| formula | space group | case | theory | E_vac − E_F [eV] |
|---|---|---|---|---|
| PdAuAg | - | (100) film, about 9 Å thick (on the ordered crystal's own axes) | HSE06 | 4.82 |
| TiAg4 | I4/m | (100) surface, 16.1 Å film | r2SCAN | 4.34 |
| Ca4PdIn(001) | No. 15 | slab thickness = 11.2 Å | SOGGA | 2.87 |
| Hf3Ti2In3(10-10) | No. 193 | slab thickness = 14.2 Å | HSE06 | 4.57 |